compound & symmetry & system & theory & average distance between the defect Al atom and 4 neighboring O atoms [Å] \\
\hline
hexagonal La2O3 & P-3m1 & Al on La's site next to Ge on La's site, charge -3, at a 4-fold site of O, C1 symmetry & PBEsol at r²SCAN's lattice & 1.801 \\